DFT results

compound, symmetry, case, functional, remark, result, lab value
Ba₂CN₂BrI, No. 1, -, evGW0+BSE, -, binding energy Eb of the lowest-energy direct exciton 0.989 eV; refractive index at λ = 589 nm from the Bethe–Salpeter equation 1.928, -
ZrS₂, No. 166, "sheet, layer number N = 1", HSE06+BSE, -, binding energy Eb of the lowest-energy direct exciton 0.630 eV; optical gap (lowest bright exciton) 1.915 eV, -
GeSe, R-3m, "sheet, 1 layer", HSE06+BSE, -, binding energy Eb of the lowest-energy direct exciton 0.861 eV; optical gap (lowest bright exciton) 2.373 eV, -
CdClI, No. 11, "sheet, layer number N = 1", HSE06+BSE, -, binding energy Eb of the lowest-energy direct exciton 1.295 eV; optical gap (lowest bright exciton) 2.768 eV, -
Sr3Al3SiGeNbO14, P3, -, HSE06+BSE, -, binding energy Eb of the lowest-energy direct exciton 1.704 eV; optical gap (lowest bright exciton) 3.962 eV; reflectance R at λ = 589 nm 9.456 %; index of refraction at 589 nm 1.888, -
PbSnSe₂, No. 160, "sheet, layer number N = 1", HSE06+BSE, -, binding energy Eb of the lowest-energy direct exciton 0.404 eV; optical gap (lowest bright exciton) 1.179 eV, -
CsRb₂ScF₆, No. 225, -, HSE06+BSE, -, binding energy Eb of the lowest-energy direct exciton 1.997 eV; optical gap (lowest bright exciton) 5.955 eV; refractive index at λ = 589 nm from the Bethe–Salpeter equation 1.544, -
gamma-InSe, No. 160, "sheet, layer number N = 1", G0W0+BSE, -, binding energy Eb of the lowest-energy direct exciton 0.515 eV, -
AlAsSiS, P3m1, "sheet, 1 layer", G0W0+BSE, -, binding energy Eb of the lowest-energy direct exciton 0.615 eV, -
SrSnF₆, No. 166, -, HSE06+BSE, -, binding energy Eb of the lowest-energy direct exciton 1.926 eV; strong optical absorption onset E_onset at 10 μm⁻¹ 5.762 eV; reflectance R at λ = 589 nm 4.825 %; index of refraction at 589 nm 1.563, -
HgP₂, No. 96, "(001) slab, 9.8 Å thick layer", HSE06+BSE, -, binding energy Eb of the lowest-energy direct exciton 0.428 eV; optical gap (lowest bright exciton) 1.609 eV, -
K₂MnH₆, No. 225, -, HSE06+BSE, -, binding energy Eb of the lowest-energy direct exciton 3.171 eV; optical gap (lowest bright exciton) 1.587 eV, -
karrooite (MgTi2O5), Cmcm, -, HSE06+BSE, -, binding energy Eb of the lowest-energy direct exciton 0.585 eV; optical gap (lowest bright exciton) 4.053 eV; refractive index at λ = 589 nm from the Bethe–Salpeter equation 2.315, "refractive index = 2.23 (at 589 nm, greatest principal value)"
Sn2SSe3, Pmn21, "sheet, 1 layer", HSE06+BSE, -, binding energy Eb of the lowest-energy direct exciton 0.665 eV, -
Lu2CCl2, R-3m, "sheet, 1 layer", HSE06+BSE, doubtful, binding energy Eb of the lowest-energy direct exciton 0.565 eV; optical gap (lowest bright exciton) 1.361 eV, -